Calculated properties

| compound | system | theory | remark | initial-state O 1s binding-energy shift (relative to its element's mean in the defect-free film) [eV] | initial-state O 1s binding-energy shift (relative to the same atom without the defect) [eV] |
|---|---|---|---|---|---|
| amorphous InGaZnO4 (a-InGaZnO4) | O atom (bonded to 1 In, 1 Ga and 1 Zn; 3.07 Å from the defect) at an O vacancy holding one H (charge +1; as H on metal; the missing O was bonded to 2 In and 1 Zn; nearest metals In at 2.0 Å, In at 2.2 Å, Zn at 2.6 Å, Ga at 3.4 Å and Ga at 3.6 Å) | DFT (r2SCAN) | not checked against measurements; a learned potential made the glass; includes a lasting rearrangement of the glass; without the cell's charged background, about 0.2 eV higher per unit of positive charge; with the core hole its sign may differ | -0.24 | 0.25 |